DFT results

Formula & Case & Theory & Remark & O 1s XPS binding energy shift (initial-state approximation) referenced to the mean of all O sites in the defect-free film [eV] & Initial-state ΔBE(O 1s) vs. the same atom without the defect [eV] \\
\hline
non-crystalline In–Ga–Zn oxide with [In]:[Ga]:[Zn] = 1:3:6 & O atom (bonded to 1 Ga and 2 Zn; 2.99 Å from the defect) at an O vacancy (charge 0; the missing O was bonded to 1 Ga and 3 Zn; nearest metals Ga at 1.6 Å, Zn at 1.6 Å, Zn at 1.9 Å, Zn at 2.5 Å and Zn at 3.3 Å) & r²SCAN & not checked against measurements; a learned potential made the glass; with the core hole its sign may differ & -0.28 & 0.03 \\
amorphous Ga-Zn mixed oxide with a molar Ga-to-Zn ratio of 1:5 & O atom (bonded to 1 Ga and 2 Zn; 2.96 Å from the defect) at an O vacancy (charge 0; the missing O was bonded to 4 Zn; nearest metals Zn at 1.4 Å, Zn at 1.9 Å, Zn at 1.9 Å, Ga at 3.3 Å and Zn at 3.5 Å) & r²SCAN & not checked against measurements; a learned potential made the glass; with the core hole its sign may differ & -0.28 & -0.15 \\
InGaZnO4 (amorphous, low density, 5.53 g/cm³) & O atom (bonded to 2 Ga and 1 Zn; 3.40 Å from the defect) at interstitial H (charge -1; as a hydroxyl; nearest metals In at 2.5 Å, In at 2.7 Å, Ga at 2.9 Å, In at 3.0 Å and Ga at 3.0 Å) & r²SCAN & not checked against measurements; a learned potential made the glass; it may ionize in a larger cell; metals trap two of the electrons, and in HSE06 such forms are almost never as stable as charge +1; without the cell's charged background, about 0.2 eV higher per unit of positive charge; with the core hole its sign may differ & -0.16 & 0.44 \\
non-crystalline Ga2O3 & O atom (bonded to 3 Ga; 2.87 Å from the defect) at an O vacancy holding one H (charge +1; as H on metal; the missing O was bonded to 3 Ga; nearest metals Ga at 1.8 Å, Ga at 1.9 Å, Ga at 2.4 Å, Ga at 3.3 Å and Ga at 3.6 Å) & r²SCAN & not checked against measurements; a learned potential made the glass; without the cell's charged background, about 0.2 eV higher per unit of positive charge; with the core hole its sign may differ & -0.26 & 0.14 \\